InGaZnO4 (indium gallium zinc oxide) in #10, Ga vacancy, cation-ordered structure, lowest-energy configuration for each charge state / r²SCAN (remark: a doubtful state; the supercell may bias an open shell's anisotropy; not checked against measurements) / lowest principal value of the elastic dipole (positive if it expands the crystal) (charge 0) 0.5 eV / middle principal value of the elastic dipole (positive if it expands the crystal) (charge 0) 7.2 eV / highest principal value of the elastic dipole (positive if it expands the crystal) (charge 0) 7.5 eV
ZB gallium monoarsenide, As self-interstitial, lowest-energy configuration for each charge state / DD-r2SCAN / lowest principal value of the elastic dipole (positive if it expands the crystal) (charge 0) 6.4 eV / middle principal value of the elastic dipole (positive if it expands the crystal) (charge 0) 12.3 eV / highest principal value of the elastic dipole (positive if it expands the crystal) (charge 0) 19.1 eV